First-principles data

LaGd3Pt4Bi4 [P-43m] | PW91+U (remark: doubtful: it includes the strain energy of another functional's geometry) | energy of mixing from GdPtBi and LaPtBi in the F-43m structure: 4.252 meV/atom